Calculated properties

Q: What does DFT-r2SCAN give for an In atom (bonded to 5 O; 3.95 Å from the defect) at an O vacancy (charge +2; the missing O was bonded to 1 In, 1 Ga and 1 Zn; nearest metals Zn at 2.2 Å, In at 2.2 Å, Ga at 2.3 Å, Zn at 3.3 Å and In at 3.4 Å) in amorphous In-Ga-Zn oxide (In:Ga:Zn = 4:2:3) (remark: such values missed their lab check, which had only other elements; a learned potential made the glass)?
A: The quadrupole coupling constant C_Q of ¹¹⁵In is -198 MHz and the quadrupolar asymmetry parameter ηQ is 0.55.